Task: estimate the DFT-PBEsol result for CaCoSn in P4/nmm.
Answer: aggregate shear-wave velocity VS 2.296 km/s and Debye temperature from elastic constants 273.7 K

Task: estimate the PET-OMat-S (machine-learned potential) result for Cd2Hg2SeSTe2 in Pm.
Answer: aggregate shear-wave velocity VS 1.455 km/s and Debye temperature from elastic constants 152.6 K